Computed values

| Crystal | Symmetry | System | Theory | Remark | Result |
|---|---|---|---|---|---|
| the gas-phase dissociative ionization e⁻ + LaCl2Br → LaClBr⁺ + Cl + 2 e⁻ | - | - | ωB97M-V//ωB97X-D3(BJ) | not checked against measurements | thermodynamic threshold energy at 0 K 11.28 eV |
| gaseous AsCl2 | - | name: arsenic dichloride | r2SCAN-D4//ωB97X-D3(BJ) | not checked against measurements; a ground state's spin is unsure | adiabatic electron affinity 1.61 eV; VDE of the anion 1.74 eV |
| L12 scandium trialuminide | #221 | point defect Ge$_{\mathrm{Sc}}$ | r²SCAN | not checked against measurements | trace of the relaxation volume tensor 1.6 Å^3; dE_f/dε for biaxial strain in the (001) plane, tension positive -15 meV/%; dE_f/dε (uniaxial stress ∥ [100], tensile ε > 0) -6 meV/% |
| Ta5Sb4 | I4/m | r2SCAN structure | HSE | - | product of bulk resistivity and electron mean free path for current along a, with constant mean free path 29.4 ×10⁻¹⁶ Ω m²; ρ₀λ product along c (constant mean free path approximation) 20.6 ×10⁻¹⁶ Ω m²; resistivity-mean free path product ρλ in the constant-λ approximation (from the orientationally averaged conductivity) 25.8 ×10⁻¹⁶ Ω m² |
| N(ads) on Ru(0001) with an existing NH coverage of 5.9 nm⁻² | - | A = 1.02 nm² | rev-vdW-DF2 | this method missed its lab check on clean surfaces | energy of formation from NH$_{3}$(g) and H$_{2}$(g) 0.06 eV; adsorption energy difference from the bare surface (positive if weaker) 0.43 eV |
| amorphous In-Ga-Zn oxide (In:Ga:Zn = 1:1:2) | - | Zn atom (neighbours O at 1.90, 1.92, 2.00 and 2.06 Å; nearest metal Zn at 2.76 Å; 4.83 Å from the defect) at an O vacancy (charge +1; the missing O was bonded to 1 In, 1 Ga and 2 Zn; nearest metals In at 1.8 Å, Zn at 2.4 Å, Zn at 2.4 Å, Ga at 2.7 Å and Zn at 3.4 Å) | r²SCAN | not checked against measurements; a learned potential made the glass; the isotropic part lacks core polarization; this form is never the stable one in HSE06 | isotropic value of the ⁶⁷Zn hyperfine A tensor 6.9 MHz; smallest-magnitude principal value of the ⁶⁷Zn hyperfine tensor 6.3 MHz; zinc-67 principal hyperfine parameter A of intermediate magnitude 6.4 MHz; zinc-67 principal hyperfine parameter A of largest magnitude 8.1 MHz |
| zinc blende ZnS | #216 | point defect Sn$_{\mathrm{Zn}}$, M$_{tot}$ = 1 μ_B at q = +1, M$_{tot}$ = 0 μ_B at q = 0 | HSE | such energies were too low in their lab check | vertical emission energy for radiative capture of an electron by the defect in charge state +1 0.94 eV; vertical defect-to-conduction-band transition energy, initial charge 0 2.18 eV; vertical emission energy for radiative capture of a hole by the defect in charge state 0 1.20 eV; vertical photoionization energy for hole emission from charge state +1 2.44 eV |
| gas-phase dissociative ionization e⁻ + SiF3(hfac) → SiF3⁺ + hfac + 2 e⁻ | - | hfac: hexafluoroacetylacetonato | B2GP-PLYP-D3(BJ)//ωB97X-D3(BJ) | not checked against measurements | thermodynamic threshold energy at 0 K 13.86 eV |
| amorphous Al$_{2}$O$_{3}$ with 7.2 OH/nm² | - | reaction O-H* + EtI → O-C2H5* + HI (EtI = iodoethane), supercell area of 1.11 nm² | rev-vdW-DF2//r2SCAN+rVV10 | r2SCAN+rVV10 missed its lab check on barriers; one patch of a glass that a learned potential made; other bonds change too; the slab has a lower form | activation barrier from the adsorbed state 0.83 eV; E$_{TS}$ − E(separated reactants) 0.24 eV; largest step barrier relative to a minimum on the path 0.93 eV |
| disilicon dinitride oxide (Si$_{2}$ON$_{2}$) | #36 | point defect W$_{\mathrm{Si}}$, chemical potentials referenced to the elemental phases | HSE | a hybrid suits this metal reservoir poorly; not checked against measurements | formation energy in the -2 charge state with the Fermi level at the valence band maximum 15.19 eV; formation energy in the -3 charge state with the Fermi level at the valence band maximum 20.71 eV |
| GaAl7N8 | Cm | Ru on Ga's site, an ordered alloy | HSE | less sure for a partly filled d or f shell; the host's gap may be too narrow | charge-state transition level (+2/+1) referenced to the VBM 0.79 eV; charge-state transition level (+2/+1) under the CBM 4.44 eV; charge-state transition level (+1/0) referenced to the VBM 2.76 eV; charge-state transition level (+1/0) under the CBM 2.47 eV; charge-state transition level (0/-1) referenced to the VBM 3.44 eV; charge-state transition level (0/-1) under the CBM 1.79 eV |
| interstitial hydrogen in amorphous indium gallium oxide (In:Ga = 1:1) | - | mean across samples | HSE | a learned potential made the glass; not checked against measurements; the RPA puts such levels lower in energy | E$_{c}$ − E(+1/-1) between the ground-state sites of the two charge states (q = -1: hydride only) -1.03 eV |
| amorphous InGaZnO$_{4}$ with 6.9 OH groups/nm² | - | N atom (bonded to 2 H and C, and to Ga of the surface; donating an H bond to O) of intact adsorbed aniline, surface coverage 0.86 nm⁻² | r2SCAN on r2SCAN+rVV10 geometries | one small patch, and a learned potential made the glass; the surface is metastable, as it has a lower form | ground-state Bader charge of N -1.30 e; Q$_{Bader}$ of N (final state, incl. core-hole charge) -1.28 e; extra electrons in the adsorbate's Bader volumes with the core hole relative to the ground state (overestimate of charge transfer) 0.17 |
| aqueous equilibrium [Co(H2O)6]³⁺ + C2H4O7P2⁴⁻ ⇌ [Co(C2H4O7P2)(H2O)3]⁻ + 3 H2O | - | ligand, in any protonation state: 1-hydroxyethane-1,1-diphosphonate | PBE0-D3(BJ)/SMD//B3LYP-D4 with 12 explicit outer waters | the same calculation in ωB97M-V/SMD missed its lab check; the method's mean absolute error on like measurements is 2.2 log units; a ligand is largely a radical, so the oxidation state is only formal | binding constant expressed as log10 K at 25 °C 32.7 |
| amorphous SiO2 with 4.1 OH per nm² | - | bis(ethylcyclopentadienyl)ruthenium adsorbed on a full inhibitor layer of (diethylamino)trimethylsilane (bound by SiMe3(NEt2) + H* → SiC3H9* + C4H11N; 2.8 per nm²), 1.45 nm² cell | transition-state theory on r2SCAN+rVV10 | not checked against measurements; one patch of a glass that a learned potential made; the slab has a lower form; with estimated vibrations | log10 of the rate coefficient for molecular desorption in s⁻¹ at 150 °C 12.3 |
| β-Si3N4(0001) with 6.0 OH and 6.0 NH per nm² | - | MoO2Cl2 adsorbed on a full inhibitor layer of (dimethylamino)trimethylsilane (bound by SiMe3(NMe2) + H* → SiC3H9* + C2H7N; 2.0 per nm²), less one molecule per cell,, 1.50 nm² cell | optB88-vdW//r2SCAN+rVV10 | not checked against measurements; the slab has a lower form | molecular adsorption energy, E(surface + molecule) − E(surface) − E(molecule) -0.77 eV |